First-principles data

Calculations on wurtzite gallium arsenide with RPA on RPBE's orbitals, for r²SCAN+rVV10's lowest face yield a surface formation energy calculated within the random-phase approximation (RPA) of 0.76 J m-2.
Calculations on a neutral S vacancy in CaSc2S4 (space group Pnma) with DFT-r2SCAN yield a change in net magnetic moment per vacancy of 0.00 μ_B.